Simulation summary

With HSE, we obtain for the hexagonal YCoGa(10-10) surface in P-62m, No. 189 (11.9 Å thick film) (remark: doubtful: it includes the strain energy of another functional's geometry) a surface energy σ of 1.51 J m⁻². With r²SCAN+rVV10, we obtain for the tetragonal ordered Hf₀.₅Ti₁.₅Pd(110) surface in P4mm, No. 99 (4.4 Å thick film) a surface energy σ of 2.19 J m⁻².